Crystal	Space group	Functional	Result
cubic Cr3Ta3N	Fd-3m, cubic	r2SCAN	avg. Bader charge (Ta) 0.90 e; avg. Bader charge (Cr) -0.28 e; avg. Bader charge (N) -1.88 e
orthorhombic CoZrHf	Ima2, orthorhombic	r2SCAN	avg. Bader charge (Hf) 0.83 e; avg. Bader charge (Zr) 0.99 e; avg. Bader charge (Co) -1.82 e
monoclinic Bi2Y2O	C2/m, monoclinic	r2SCAN+rVV10	avg. Bader charge (Y) 1.84 e; avg. Bader charge (Bi) -1.11 e; avg. Bader charge (O) -1.47 e
tetragonal Mn5V4Sc	P4/mmm, tetragonal	r2SCAN	avg. Bader charge (Sc) 1.25 e; avg. Bader charge (V) 0.52 e; avg. Bader charge (Mn) -0.67 e
tetragonal Os2PuSi2	I4/mmm, tetragonal	r2SCAN	avg. Bader charge (Pu) 1.51 e; avg. Bader charge (Os) -1.39 e; avg. Bader charge (Si) 0.64 e
monoclinic Pt2Ni3Ta2	C2/m, monoclinic	r2SCAN	avg. Bader charge (Ta) 1.55 e; avg. Bader charge (Ni) -0.32 e; avg. Bader charge (Pt) -1.08 e
monoclinic GaZnHf	C2/m, monoclinic	r2SCAN	avg. Bader charge (Hf) 1.36 e; avg. Bader charge (Zn) -0.52 e; avg. Bader charge (Ga) -0.84 e
C18H28CuF2N4O6	P-1	r2SCAN+rVV10	avg. Bader charge (N) -1.14 e; avg. Bader charge (H) 0.25 e; avg. Bader charge (Cu) 1.09 e; avg. Bader charge (C) 0.31 e; avg. Bader charge (O) -1.28 e; avg. Bader charge (F) -0.69 e
Ti4N5	I4/m	r2SCAN	avg. Bader charge (Ti) 2.01 e; avg. Bader charge (N) -1.61 e
rhombohedral BiSn2In	R3m, rhombohedral	r2SCAN+rVV10	avg. Bader charge (In) 0.13 e; avg. Bader charge (Sn) -0.03 e; avg. Bader charge (Bi) -0.07 e
Cs2RbNiBr6	P-3m1	r2SCAN+U+rVV10	avg. Bader charge (Cs) 0.85 e; avg. Bader charge (Rb) 0.84 e; avg. Bader charge (Ni) 1.00 e; avg. Bader charge (Br) -0.59 e
RhZnIn2	P63/mmc	r2SCAN	avg. Bader charge (Rh) -0.96 e; avg. Bader charge (Zn) 0.23 e; avg. Bader charge (In) 0.37 e
Rb2NaTlF6	Fm-3m	r2SCAN	avg. Bader charge (Rb) 0.91 e; avg. Bader charge (Na) 0.90 e; avg. Bader charge (Tl) 1.90 e; avg. Bader charge (F) -0.77 e
tetragonal Li2KI3	P-4m2, tetragonal	r2SCAN+rVV10	avg. Bader charge (K) 0.84 e; avg. Bader charge (Li) 0.89 e; avg. Bader charge (I) -0.87 e
triclinic C8H6F3N5O2	P-1, triclinic	r2SCAN+rVV10	avg. Bader charge (C) 0.73 e; avg. Bader charge (H) 0.29 e; avg. Bader charge (O) -1.25 e; avg. Bader charge (N) -0.61 e; avg. Bader charge (F) -0.68 e
C3H7N11O2	Cc	r2SCAN+rVV10	avg. Bader charge (C) 1.54 e; avg. Bader charge (H) 0.50 e; avg. Bader charge (O) -0.56 e; avg. Bader charge (N) -0.63 e